DFT results

vacuum-separated ZrO2 (010) slab containing 6 cation layers and constructed from the monoclinic structure (space group P21/c), with 1 NH in place of 1 O per face in a 27 Å² surface unit cell
functional: r²SCAN+rVV10
remark: not checked against measurements
mean bond length in cation layer 1 (counted from the surface, mean of both faces): 2.116 Å
mean bond length in cation layer 2 (counted from the surface, mean of both faces): 2.148 Å
mean bond length in cation layer 3 (counted from the surface, mean of both faces): 2.138 Å

freestanding anatase-phase (I41/amd) TiO2 nanosheet with (100) faces and 8 cation layers, 2 adsorbed H2O per face in a 2×1 cell (72 Å²)
functional: r²SCAN+rVV10
remark: not checked against measurements
mean bond length in cation layer 1 (counted from the surface, mean of both faces): 1.913 Å
mean bond length in cation layer 2 (counted from the surface, mean of both faces): 1.948 Å
mean bond length in cation layer 3 (counted from the surface, mean of both faces): 1.942 Å
mean bond length in cation layer 4 (counted from the surface, mean of both faces): 1.946 Å

T-phase (P42/nmc) Hf0.5Zr0.5O2 (101) film with 5 layers of metal ions and vacuum on both sides, alternating Hf/Zr planes, NH replacing O at a coverage of 4 per 45 Å² per side, indexed to a 3.6 × 3.6 × 5.2 Å cell
functional: r²SCAN+rVV10
remark: not checked against measurements; sensitive to the arrangement of H
mean bond length in cation layer 1 (counted from the face with the higher vacuum level): 2.216 Å
mean bond length in cation layer 2 (counted from the face with the higher vacuum level): 2.160 Å
mean bond length in cation layer 3 (counted from the face with the higher vacuum level): 2.147 Å
mean bond length in cation layer 4 (counted from the face with the higher vacuum level): 2.146 Å
mean bond length in cation layer 5 (counted from the face with the higher vacuum level): 2.138 Å

vacuum-separated HfO2 (001) slab containing 4 cation layers and constructed from the monoclinic structure (space group P21/c), 2 O replaced by 2 F apiece on each surface per 26 Å² cell
functional: r²SCAN+rVV10
remark: not checked against measurements
mean bond length in cation layer 1 (counted from the surface, mean of both faces): 2.074 Å
mean bond length in cation layer 2 (counted from the surface, mean of both faces): 2.128 Å